Formula	System	Theory	Remark	C 1s binding energy (referenced to the vacuum level of the adsorbate-free surface, calibrated to one measured line) [eV]
dried amorphous SiO2, with strained, exposed Si and 1.4 free OH per nm²	C atom (in C11H13Hf; bonded to 3 H and Hf) of reacted HfCp2Me2 (split into C11H13Hf (on O) and CH3 (on Si)), coverage 0.69 per nm²	r2SCAN ΔSCF on r2SCAN+rVV10 geometries	its lab check passed, but had no case like this; one small patch, and a learned potential made the glass; the surface is metastable, as it has a lower form; other products may be lower	288.56